First-principles data

When the KCl (100) (Fm-3m)/CdSe (10-10) (P6_3mc) interface is calculated with r2SCAN+rVV10, the interface separation energy is 0.25 J/m2, the d_min (film–substrate) is 2.68 Å and the potential step due to the interface dipole is -1.23 eV.